First-principles data

Formula, Symmetry, Theory, Net moment [μB per atom]
triclinic Si1 Te6 Y3, P-1, r²SCAN+rVV10, 0.00
trigonal Cu2 Mg2 P4 Sr3, P-3m1, DFT (r2SCAN), 0.00
tetragonal Ga2 Nb3, P4/mbm, DFT (PBE), 0.00
tetragonal Lu2 Sb2 Sn1 Zr4, I4/mmm, DFT (r2SCAN), 0.00